First-principles data

Calculations on Na4HClBr2 (P2/m) with LDA (remark: doubtful: it includes the strain energy of another functional's geometry) yield a formation energy of -1.41 eV/atom.

With r²SCAN, we obtain for CaLaNi2Si4 (Amm2) (+3% biaxial strain in the (100) plane, other dimensions held) a lowest optical phonon at the zone centre (negative if imaginary) of 98.38 cm⁻¹.

Calculations on MgPt5As (P4/mmm) with MACE-MPA-0 (machine-learned potential) yield a lowest optical phonon at the zone centre (negative if imaginary) of 66.64 cm⁻¹.

Calculations on ordered Ga$_{0.5}$Al$_{0.5}$N (R3m, rhombohedral) (+1% uniaxial strain along [11-20], other dimensions held) with HSE06+BSE yield a refractive index at 589 nm with excitons of 2.391.

Calculations on ordered Al$_{0.25}$Ga$_{0.75}$SeF (P3m1, trigonal) with r2SCAN+D3(BJ) yield an elastic constant C13 of 14.96 GPa, an elastic constant C33 of 34.01 GPa, an elastic constant C44 of 11.17 GPa and a Poisson's ratio (Hill average) of 0.260.

With MACE-MPA-0 (machine-learned potential), we obtain for YLaCu (Cmcm, orthorhombic) (remark: doubtful: it relaxed to a cell whose proportions differ from the given one's by over 8%) a shear modulus (Hill average) of 18.58 GPa, a Young's modulus (Hill average) of 48.95 GPa, a Poisson's ratio (Hill average) of 0.317, a longitudinal speed of sound in a polycrystal of 3.442 km/s, a transverse speed of sound in a polycrystal of 1.781 km/s and an elastic Debye temperature of 196.6 K.

With TM, we obtain for LuYO4 (Cm) a calculated smallest direct gap of 4.033 eV.

With OFR2, we obtain for BaMgZnGa$_2$ (F222, orthorhombic) a density of states within about 0.4 eV of the Fermi level of 0.493 states/eV per atom.

Calculations on ordered Rb$_{0.5}$Na$_{0.5}$ZnP (P$\bar{3}$m1, trigonal) with r²SCAN (remark: doubtful) yield a mean electron effective mass of 0.18 m_e.

With HSE06, we obtain for ordered K$_{0.5}$Cs$_{0.5}$AlSi (P4mm, tetragonal) a calculated band gap of 0.00 eV.

With r²SCAN, we obtain for Bi$_2$ScAlO$_6$ (R3, rhombohedral) (+0.75% biaxial strain in the (0001) plane) a static dielectric constant of 39.8.

Calculations on Hg3ZnTe4 (Pm) (-3.6% uniaxial strain along [100], other dimensions held) with PBEsol yield an energy relative to the unstrained cell of 10.81 meV/atom and a uniaxial stress, positive in tension of -2.989 GPa.

Calculations on V$_2$S$_3$ (R$\bar{3}$c, rhombohedral) (at 4 GPa) with LDA yield a calculated band gap of 0.00 eV.

With HSE06, we obtain for TaWRu4Rh2 (C2/m) a volume of 14.1 Å³/atom.

Calculations on MoRu$_2$Ni (P$\bar{6}$m2, hexagonal) with MS1 yield a volume of 13.3 Å³/atom.

Calculations on ordered Zn$_{0.2}$Hg$_{0.8}$S$_{0.2}$Te$_{0.8}$ (Imm2, orthorhombic) with r²SCAN yield a volume of 31.9 Å³/atom.